First-principles data

La$_{2}$CuZn$_{2}$ in C2/m | DFT-r2SCAN (remark: metallic, and in good metals electrons carry most of the heat) | B/G ratio: 3.09 | compressional wave velocity: 3.32 km s⁻¹ | shear sound velocity: 1.58 km s⁻¹ | Debye-averaged speed of sound: 1.78 km s⁻¹ | Debye temperature θ$_{D}$: 186 K | minimum lattice contribution to the thermal conductivity: 0.44 W m-1 K-1
BaCa$_{3}$Zn$_{4}$ in P4/mmm | DFT-r2SCAN (remark: metallic, and in good metals electrons carry most of the heat) | B/G ratio: 1.73 | compressional wave velocity: 3.72 km s⁻¹ | shear sound velocity: 2.12 km s⁻¹ | Debye-averaged speed of sound: 2.36 km s⁻¹ | Debye temperature θ$_{D}$: 235 K | minimum lattice contribution to the thermal conductivity: 0.49 W m-1 K-1